First-principles data

[r²SCAN+rVV10] unsupported ultrathin film of rutile-phase GeO2 (P42/mnm) consisting of 6 cation planes parallel to (110), uncovered surfaces (remark: the same calculation in HSE06 missed its lab check; the k-mesh can miss a band edge): average bulk-referenced IP of the two surfaces = 8.48 eV
[r²SCAN+rVV10] aluminum- and silicon-doped Pca2_1 Hf0.5Zr0.5O2 with the two dopants on 12.5% and 6.25% of the cation sites respectively and 3.12% of the O sites vacant for charge compensation, 0 GPa, Hf13Zr13Al4Si2O62 quasirandom supercell, single configuration, single domain, 1-axis on the long axis, 3-axis on the polarization vector as defined from cubic fluorite (remark: not checked against measurements; the polar phase is strongly distorted; uncertain, as one strain is very soft): d31 = -13.4 pm/V, d32 = -0.7 pm/V, d15 = -32.2 pm/V, d24 = 25.6 pm/V